rhombohedral NbSiC2 (R3m), neutral antisite Si on the C sublattice (Si_C) (next to 3 Nb and 1 Si), supercell of 28 atoms
functional: LAK
density of electronic states g(E) within roughly 0.4 eV on either side of the Fermi level: 0.339 states/eV per atom

Cr2GaC MAX phase (P63/mmc), substitutional N on the C site (N_C), x_N = 25%
functional: PBEsol
density of electronic states g(E) within roughly 0.4 eV on either side of the Fermi level: 0.946 states/eV per atom

triclinic NbWS3Se (P1), neutral antisite Nb on the W sublattice (Nb_W) (next to 3 S and 3 Se), supercell of 24 atoms
functional: r2SCAN+D3(BJ)
density of electronic states g(E) within roughly 0.4 eV on either side of the Fermi level: 0.459 states/eV per atom

TiPtSe2Te2, two-dimensional crystal
functional: r2SCAN
density of electronic states g(E) within roughly 0.4 eV on either side of the Fermi level: 0.362 states/eV per atom